Calculated properties

the gas-phase reaction Ru(CH2CHCHCH2)(PhEt) → Ru(PhEt) + CH2CHCHCH2, PhEt: ethylbenzene | r2SCAN-D4//PBE0-D3(BJ) (remark: not checked against measurements) | 298 K enthalpy of reaction 362.1 kJ mol⁻¹
Ti-alloyed polar Pca2₁ HfO2 with Ti on 6.25% of cation sites, (001) film, in-plane biaxial strain -1%, a single quasi-random Hf30Ti2O64 configuration | DFT-PBEsol (remark: not checked against measurements) | tr(ε^S)/3 (static, relative) 23.2 | static relative permittivity εr along the film normal at constant strain 23.3 | ε∞ (mean) 5.30 | κ along the long axis a (static, fixed strain) 20.8 | constant-strain static dielectric constant, b-axis component 25.6 | static dielectric constant along the polar c axis at fixed strain 23.3
reaction Al(CH3CH(CH2)CH3)(iPr-amd)* → Al(iPr-amd)* + CH3CH(CH2)CH3* on Al-terminated θ-CuAl2(001), iPr-amd: N,N'-diisopropylacetamidinate | r2SCAN+rVV10//rev-vdW-DF2 (remark: the same calculation in rev-vdW-DF2 missed its lab check; the saddle has no imaginary mode on a rigid slab) | activation energy (Ea) relative to the adsorbed reactant state 0.60 eV
bare Ru(0001), reaction HfCp(NMe2)3 → C11H22HfN3* + H* (by C-H scission; HfCp(NMe2)3 = (cyclopentadienyl)tris(dimethylamido)hafnium) at a full inhibitor layer of isopropanol (bound by iPrOH → C3H7O* + ½ H2; 3.8 per nm²), 1.57 nm² cell | rev-vdW-DF2//r2SCAN+rVV10 (remark: not checked against measurements; the inhibitors move aside, over an unknown barrier) | apparent activation energy relative to the separated reactants 0.84 eV | activation barrier from the adsorbed state 1.38 eV | ETS(inhibited) − ETS(uninhibited), each at its best site 3.17 eV | adsorbed-product state energy with respect to the isolated reactants 0.17 eV
m-Hf0.5Zr0.5O2 (-111) slab in vacuum (P21/c, 8 cation layers), Hf and Zr ordered on alternate planes, bare slab with its in-plane cell relaxed, areas taken before relaxation | r2SCAN+rVV10 (remark: not checked against measurements) | mean nearest-neighbor cation–anion distance in cation layer 1 from the face with higher E_vac 2.111 Å | mean nearest-neighbor cation–anion distance in cation layer 2 from the face with higher E_vac 2.130 Å | mean nearest-neighbor cation–anion distance in cation layer 3 from the face with higher E_vac 2.130 Å | mean nearest-neighbor cation–anion distance in cation layer 4 from the face with higher E_vac 2.131 Å | mean nearest-neighbor cation–anion distance in cation layer 5 from the face with higher E_vac 2.131 Å | mean nearest-neighbor cation–anion distance in cation layer 6 from the face with higher E_vac 2.130 Å
diamond cubic Si [Fd-3m], C on Si's site next to interstitial C, charge 0, D2d symmetry, local vibrational mode: the 3rd highest of 3 | DFT-r2SCAN (remark: the ground state's spin is unsure) | harmonic vibrational frequency 550 cm^-1 | vibrational wavenumber in the harmonic approximation using a cell with 64 sites and a single k point 550 cm^-1 | harmonic wavenumber for ¹²C → ¹³C isotopic substitution at both C sites of the defect 540 cm^-1
gas-phase dissociative electron attachment e⁻ + GaCl(NEtMe) → Ga(NEtMe) + Cl⁻ | B2GP-PLYP-D3(BJ)//ωB97X-D3(BJ) (remark: not checked against measurements) | thermodynamic threshold energy at 0 K -1.05 eV
OH(ads) layer on hex-MoSi2(10-11) (Si-term.), in-plane cell area 1.07 nm² | rev-vdW-DF2 (remark: not checked against measurements) | adsorbate formation energy averaged over the layer, 0.9 nm⁻², with chemical potentials set by H2O(g) and H2(g) -1.15 eV | adsorbate formation energy averaged over the layer, 9.4 nm⁻², with chemical potentials set by H2O(g) and H2(g) -1.06 eV
HfO2 (Pca2₁), (101) film, +1% biaxial strain, homogeneous switching with exchange of the polar and spacer layers | DFT-r2SCAN (remark: the same calculation in r2SCAN+rVV10 missed its lab check; real films switch at far lower fields) | intrinsic coercive field from the maximum slope of the switching path, forward 14.3 MV/cm | intrinsic switching field from the maximum slope of the energy path, backward 14.1 MV/cm
CoCl2 (bulk) [R-3m], etch reaction CoCl2(s) + C2H6(g) → CoCl(C2H5)(g) + HCl(g) | ωB97M-V//r2SCAN+rVV10 (remark: only r2SCAN+rVV10 has a lab check's verdict; another spin state is close in energy) | total reaction energy per atom removed 4.40 eV
C11b MoSi2(110) / 4 atomic planes of hcp Ru(0001) / C11b MoSi2(110) junction, bottom-up layer order, 1:3:1 surface-cell ratio, up to 2.4% applied strain, close-packed rows parallel | DFT-r2SCAN (remark: an idealized interface) | interlayer spacing (between the Ru and the upper MoSi2) 2.18 Å | d_min(Ru–Si) across the Ru/upper MoSi2 interface 2.36 Å | d_min(Ru–Mo) across the Ru/upper MoSi2 interface 2.69 Å
the transition state of the gas-phase ligand exchange MoH2Cp2 + SiH3N(CH3)2 → MoH(N(CH3)2)Cp2 + SiH4, singlet path | ωB97X-D3(BJ) | bond-forming Si···H distance 1.62 Å | Mayer bond order (MBO) of the Si–H bond being formed 0.67
wurtzite BeO [P63mc], Cl on O's site | DFT-HSE06 (remark: this method missed its lab check) | highest thermodynamically stable charge state 1 e | minimum stable charge state -1 e
free pair of neutral calcium and palladium atoms, lowest-energy electronic solution found, vs. two non-interacting atoms | scalar-relativistic PBE0 (remark: not checked against measurements) | interatomic potential at 0.6 Å 928.7 eV | interatomic potential at 0.7 Å 536.6 eV | interatomic potential at 0.8 Å 310.4 eV | interatomic potential at 0.9 Å 185.4 eV | interatomic potential at 1 Å 114.2 eV | interatomic potential at 1.1 Å 71.54 eV
Y substituting for Hf in free-standing monolayer 1T-HfS2 | DFT-HSE06 (remark: depends on the cell's size; not checked against measurements) | formation energy when neutral (from hcp Y and hcp Hf) 0.91 eV
the gas-phase reaction SnMe4 + HF → SnMe3F + CH4 | PBE0-D3(BJ) | imaginary frequency of the transition state (absolute value) 1007 cm^-1 | dTS(F-H), breaking bond 1.208 Å | dTS(Sn-C), breaking bond 2.446 Å | C···H separation in the TS structure for the nascent bond 1.337 Å | Sn···F separation in the TS structure for the nascent bond 2.323 Å
low quartz (O2Si), point defect Pt_i, lowest-energy configuration for each charge state | DFT-HSE06 (remark: energies and stresses disagree on it; not checked against measurements) | trace of the relaxation volume tensor for q = +2, EF at the VBM 10.4 Å^3 | relaxation volume at charge +2, Fermi level at the bottom of the conduction band 44.1 Å^3
the reaction BHCl2* → BHCl* + Cl* on Rh(211) | r2SCAN+rVV10//rev-vdW-DF2 (remark: not checked against measurements; the slab's lower magnetic state isn't used) | ΔE_rxn (species adsorbed separately) -1.19 eV
the gas-phase ion-pair formation e⁻ + Ir(O2CH)3 → Ir(O2CH)2⁺ + O2CH⁻ + e⁻ | ωB97M-V//ωB97X-D3(BJ) (remark: not checked against measurements) | thermodynamic threshold energy at 0 K 8.64 eV
gas-phase electron-impact dissociative ionization SnCl2(CO) + e⁻ → CO⁺ + SnCl2 + 2e⁻ | B2GP-PLYP-D3(BJ)//ωB97X-D3(BJ) (remark: not checked against measurements) | thermodynamic threshold energy at 0 K 14.23 eV
removal of one hydrogen atom from an isolated HfHCl3 molecule to leave HfCl3 | PBE0-D3(BJ)//ωB97X-D3(BJ) (remark: not checked against measurements) | D_0 3.13 eV
the gas-phase dissociation NiOI → NiO + I | ωB97M-V//ωB97X-D3(BJ) (remark: not checked against measurements) | D_0 2.27 eV
β-Si3N4(0001) with 6.0 NH2 and 6.0 NH per nm², reaction N-SiH2I* + H → N-SiHI* + H2 (hydrogen abstraction by a radical; following N-H* + SiH2I2 → N-SiH2I* + HI; the grafted Si is bonded to one NH of the surface), 1.50 nm² cell | r2SCAN+rVV10 | computed E_gap (thin slab, incl. surface states, before reaction) 3.85 eV | computed post-reaction bandgap of the thin slab with surface states included and any volatile product desorbed 1.95 eV
β-Ga2O3 [C2/m], N on O's site next to N on O's site, charge +1, spin 1/2, on the O site with 3 Ga at a mean 1.87 Å and the O site with 3 Ga at a mean 1.87 Å, about C2h symmetry, nucleus: Ga with 4 O at 1.83 to 1.86 Å, 4.16 Å from the atom with the most spin, mean of 4 alike | PBEsol on HSE06 geometries (remark: this charge is never the stable one) | ⁶⁹Ga quadrupole coupling constant 16.3 MHz | ∫(ρ↑ − ρ↓) dV over the atom's Voronoi cell 0.000 electrons